Calculated properties

Crystal & Symmetry & System & Method & Remark & Result \\
\hline
Mn2Ni3Pd3N2 & P4mm & +1.6% strain along the [001] axis, no transverse cell relaxation & DFT (PBE) & - & ⟨dNN⟩ 2.114 angstrom; smallest first-neighbour distance of nitrogen 1.853 angstrom; longest N bond length in the first coordination shell 2.239 angstrom \\
SnVTi2Se8 & P-3m1 & -3.6% biaxial strain in (0001), no Poisson relaxation & PBE+D3(BJ) & - & ⟨dNN⟩ 2.546 angstrom; smallest first-neighbour distance of selenium 2.493 angstrom; longest Se bond length in the first coordination shell 2.636 angstrom \\
stannous oxide & Pmn21 & sheared by +2.25% between the [001] and [100] axes & PBE+D3(BJ) & - & ⟨dNN⟩ 2.154 angstrom; smallest first-neighbour distance of oxygen 2.154 angstrom; longest O bond length in the first coordination shell 2.171 angstrom \\
CoNiGeSi & P21 & +1.6% biaxial strain in the (001) plane, other dimensions held & DFT (PBE) & - & ⟨dNN⟩ 2.382 angstrom; smallest first-neighbour distance of nickel 2.368 angstrom; longest Ni bond length in the first coordination shell 2.904 angstrom \\
AlGaSc2O6 & P-6m2 & +1.6% strain along the [0001] axis, no transverse cell relaxation & DFT (PBEsol) & - & ⟨dNN⟩ 1.953 angstrom; smallest first-neighbour distance of gallium 1.879 angstrom; longest Ga bond length in the first coordination shell 1.994 angstrom \\
PbFCl-type CaFCl & - & +3.6% biaxial strain in (100), no Poisson relaxation & DFT (PBE) & - & ⟨dNN⟩ 2.584 angstrom; smallest first-neighbour distance of fluorine 2.357 angstrom; longest F bond length in the first coordination shell 2.432 angstrom \\
MnGaAlS4 & - & sheet, +1.5% uniaxial strain in its plane, at right angles to a shortest lattice vector & DFT (PBE) & - & ⟨dNN⟩ 2.324 angstrom; thickness t measured between outermost atomic centres 9.148 angstrom; smallest first-neighbour distance of aluminum 2.201 angstrom; longest Al bond length in the first coordination shell 2.354 angstrom; in-plane strain perpendicular to the loading direction -0.636 % \\
antimony sulfide & - & atomically thin sheet & DFT (PBE) & - & ⟨dNN⟩ 2.725 angstrom; thickness t measured between outermost atomic centres 6.512 angstrom; a 3.921 angstrom; ⟨d⟩ from the Sb site to its 6 NNs 2.793 angstrom \\
CdCl2-type nickel(II) chloride & - & -4.5% biaxial strain in (0001), no Poisson relaxation & PBE+D3(BJ) & - & ⟨dNN⟩ 2.343 angstrom; smallest first-neighbour distance of nickel 2.343 angstrom; longest Ni bond length in the first coordination shell 2.343 angstrom \\
nickeline (nickel arsenide) & - & -3% biaxial strain in (0001), no Poisson relaxation & DFT (PBEsol) & - & ⟨dNN⟩ 2.366 angstrom; smallest first-neighbour distance of arsenic 2.366 angstrom; longest As bond length in the first coordination shell 2.366 angstrom \\
NaBaBi & P-62m & +2.25% biaxial strain in the (0001) plane, other dimensions held & DFT (PBEsol) & - & ⟨dNN⟩ 3.438 angstrom; smallest first-neighbour distance of bismuth 3.313 angstrom; longest Bi bond length in the first coordination shell 3.666 angstrom \\
VInLi4O6 & Cm & +1% biaxial strain in (001), no Poisson relaxation & DFT (PBEsol) & - & ⟨dNN⟩ 1.815 angstrom; smallest first-neighbour distance of oxygen 1.700 angstrom; longest O bond length in the first coordination shell 1.970 angstrom \\
Co5Fe & Cm & sheared by +5.4% between the [001] and [010] axes & DFT (PBEsol) & - & ⟨dNN⟩ 2.400 angstrom; smallest first-neighbour distance of iron 2.408 angstrom; longest Fe bond length in the first coordination shell 2.541 angstrom \\
In5Ni6Pd & Imm2 & +2% biaxial strain in (001), no Poisson relaxation & DFT (PBEsol) & - & ⟨dNN⟩ 2.584 angstrom; smallest first-neighbour distance of nickel 2.558 angstrom; longest Ni bond length in the first coordination shell 2.743 angstrom \\
CsCl-type ruthenium monosilicide & - & constrained to the RuAl lattice & DFT (PBE) & - & ⟨dNN⟩ 2.601 angstrom; ⟨d⟩ from the Si site to its 8 NNs 2.601 angstrom \\
Ta2Zn4O9 & P-3c1 & +3% biaxial strain in (10-10), no Poisson relaxation & DFT (LDA) & doubtful: the result may have an error that comes from the set-up or the analysis & ⟨dNN⟩ 1.951 angstrom \\
CsGeI3 & R3m & +1% biaxial strain in the (11-20) plane, other dimensions held & DFT (PBEsol) & - & ⟨dNN⟩ 3.038 angstrom; smallest first-neighbour distance of iodine 2.763 angstrom; longest I bond length in the first coordination shell 2.766 angstrom \\
TiHfSr2O6 & Amm2 & sheared by +4.5% between the [001] and [100] axes & DFT (r2SCAN) & - & ⟨dNN⟩ 2.087 angstrom; smallest first-neighbour distance of hafnium 2.009 angstrom; longest Hf bond length in the first coordination shell 2.090 angstrom \\
TaWS2Se2 & - & sheet & DFT (PBEsol) & - & ⟨dNN⟩ 2.456 angstrom; thickness t measured between outermost atomic centres 3.235 angstrom; a 3.295 angstrom; unit-cell edge length b 5.721 angstrom; ⟨d⟩ from the Ta site to its 6 NNs 2.506 angstrom \\
Hg2SeTe & R3m & on the lattice of Cd2SeTe & DFT (PBE) & - & ⟨dNN⟩ 2.733 angstrom; ⟨d⟩ from the Hg site to its 4 NNs 2.778 angstrom \\
SbPN2Cl4 & Cm & constrained to the BiPN2Cl4 lattice & PBE+D3(BJ) & - & ⟨dNN⟩ 1.929 angstrom; ⟨d⟩ from the Sb site to its 2 NNs 1.947 angstrom \\
ZnHgTe2 & R3m & +2.4% biaxial strain in (0001), no Poisson relaxation & DFT (PBEsol) & - & ⟨dNN⟩ 2.716 angstrom; smallest first-neighbour distance of tellurium 2.650 angstrom; longest Te bond length in the first coordination shell 2.832 angstrom \\
ZrHfSi2O8 & I-4m2 & -4.5% biaxial strain in (110), no Poisson relaxation & DFT (PBEsol) & - & ⟨dNN⟩ 1.668 angstrom; smallest first-neighbour distance of oxygen 1.591 angstrom; longest O bond length in the first coordination shell 1.592 angstrom \\
Li2AuGe & F-43m & on the lattice of Li2AuSn & DFT (PBEsol) & - & ⟨dNN⟩ 2.793 angstrom; ⟨d⟩ from the Ge site to its 8 NNs 2.793 angstrom \\
B2NAs & P-3m1 & on the lattice of B2NP & rev-vdW-DF2 & - & ⟨dNN⟩ 1.915 angstrom; ⟨d⟩ from the As site to its 6 NNs 2.217 angstrom \\
In5P3As2 & I-4m2 & +1% uniaxial strain along [100], other dimensions held & DFT (PBE) & - & ⟨dNN⟩ 2.615 angstrom; smallest first-neighbour distance of phosphorus 2.600 angstrom; longest P bond length in the first coordination shell 2.610 angstrom \\
Ca4PSbO & I4mm & constrained to the Ca4AsSbO lattice & DFT (PBEsol) & - & ⟨dNN⟩ 2.578 angstrom; ⟨d⟩ from the P site to its 9 NNs 3.116 angstrom \\
MnCl2 & C2/m & +1.5% shear strain between [010] and [100] & rev-vdW-DF2 & - & ⟨dNN⟩ 2.514 angstrom; smallest first-neighbour distance of chlorine 2.514 angstrom; longest Cl bond length in the first coordination shell 2.530 angstrom \\
CuO & - & sheet & DFT (PBEsol) & - & ⟨dNN⟩ 1.931 angstrom; thickness t measured between outermost atomic centres 2.834 angstrom; a 2.730 angstrom; ⟨d⟩ from the Cu site to its 3 NNs 1.931 angstrom \\
Nb2YLaO8 & C2 & sheared by +3.38% between the [001] and [010] axes & DFT (PBE) & - & ⟨dNN⟩ 1.968 angstrom; smallest first-neighbour distance of niobium 1.857 angstrom; longest Nb bond length in the first coordination shell 1.913 angstrom \\
AlCuGeSe4 & I-4 & +2% biaxial strain in (100), no Poisson relaxation & DFT (PBEsol) & - & ⟨dNN⟩ 2.418 angstrom; smallest first-neighbour distance of germanium 2.413 angstrom; longest Ge bond length in the first coordination shell 2.416 angstrom \\
SnGeSe4 & P-3m1 & sheared by +4.5% between the [0001] and [1-100] axes & PBE+D3(BJ) & - & ⟨dNN⟩ 2.653 angstrom; longest Se bond length in the first coordination shell 2.715 angstrom \\